{"formula": "YScB₄", "sg": "P6/mmm, #191", "xc": "DFT-HSE06", "electronic DOS in a window of about ±0.4 eV centered on the Fermi energy [states/eV per atom]": 0.238}
{"formula": "MnFeS3", "sg": "P21/m", "case": "(110) surface, 11.2 Å film", "xc": "MACE-MPA-0 (machine-learned potential)", "E_surf [J/m^2]": 0.84}
{"formula": "Cd₂HgTe₃(010) surface", "sg": "Cmc2₁, #36", "case": "t_film = 11.9 Å", "xc": "DFT-r2SCAN", "calculated bandgap [eV]": 1.30}
{"formula": "RuRh₄Al₅", "sg": "P4/mmm, #123", "xc": "r2SCAN+D3(BJ)-ATM", "electronic DOS in a window of about ±0.4 eV centered on the Fermi energy [states/eV per atom]": 0.244}
{"formula": "Y₈As₃Te₄S", "sg": "R-3m, #166", "xc": "r2SCAN+SOC", "electronic DOS in a window of about ±0.4 eV centered on the Fermi energy [states/eV per atom]": 0.366}
{"formula": "NbWMo2Te8", "sg": "P-6m2", "case": "Sb substituting for Te (site 4 of 4), 1 in 32", "xc": "rVV10", "remark": "doubtful: the cells may differ in a second way, such as a distortion that only some of them made, so their differences needn't come from the stated change", "electronic DOS in a window of about ±0.4 eV centered on the Fermi energy [states/eV per atom]": 0.433}
{"formula": "Ba₂RhNi(11-20) surface", "sg": "R3m, #160", "case": "t_film = 8.5 Å", "xc": "r2SCAN+rVV10", "total magnetic moment per atom [μB per atom]": 0.32}
{"formula": "VMo₂NbSe₈", "sg": "P-6m2, #187", "case": "neutral missing Mo atom, cell size N_atoms = 36", "xc": "PBEsol+DMFT", "largest screened d-shell local moment in the paramagnetic phase [μ_B]": 0.696, "largest instantaneous d-electron local moment [μ_B]": 1.935}
{"formula": "WPt₁₂", "sg": "Im-3, #204", "case": "neutral missing Pt atom, 26-site supercell, μ_W at the W-rich limit", "xc": "DFT-HSE06", "remark": "doubtful: it includes the strain energy of another functional's geometry", "ΔE_f [eV]": 1.25}
{"formula": "L12 Fe₃Ge", "xc": "PBEsol+DMFT", "largest screened d-shell local moment in the paramagnetic phase [μ_B]": 1.506, "largest instantaneous d-electron local moment [μ_B]": 2.176}
{"formula": "RuCo", "sg": "P3m1, #156", "case": "Mn replacing Co (site 1 of 5), 20% Mn substitution", "xc": "DFT-PBEsol", "unit-cell edge length a [Å]": 2.614, "unit-cell edge length c [Å]": 20.19, "mean distance between the dopant and its 12 nearest neighbours [Å]": 2.528, "change in cell volume per atom [%]": -0.108}
{"formula": "SrB₂C₂(101) surface", "sg": "I4/mcm, #140", "case": "t_film = 8.9 Å", "xc": "DFT-PBEsol", "E_surf [J/m^2]": 1.33}
{"formula": "Zr₂AuAl₃", "sg": "R-3m, #166", "case": "neutral missing Al atom, 48 atoms per supercell, pure elements as reference", "xc": "DFT-PBEsol", "ΔE_f [eV]": 2.68}
{"formula": "Nb₂Co₇", "sg": "C2/m, #12", "xc": "DFT-r2SCAN", "remark": "doubtful", "polycrystalline P-wave velocity [km/s]": 5.758, "isotropic aggregate V_S [km/s]": 2.900, "Debye temperature from elastic constants [K]": 420.4}
{"formula": "TaRuCoGa", "sg": "F-43m, #216", "case": "neutral Ru-on-Co antisite defect, cell size N_atoms = 32", "xc": "DFT-PBEsol", "electronic DOS in a window of about ±0.4 eV centered on the Fermi energy [states/eV per atom]": 0.550, "spin polarization near the Fermi level [%]": 39.64, "net μ_spin per cell [μ_B]": 6.83, "maximum atom-resolved spin moment [μ_B]": 0.811}
{"formula": "YScAs", "sg": "P4/nmm", "case": "(001) surface, 15.5 Å film", "xc": "DFT-r2SCAN", "E_surf [J/m^2]": 1.00}